Calculated properties

1. GB diffusion of P in fcc Rh, Σ9 (221)[1-10] symmetric tilt boundary: RPBE (remark: the same calculation in r2SCAN missed its lab check) segregation energy referenced to the solute's lowest-energy site in bulk Rh (negative values favor segregation) -1.68 eV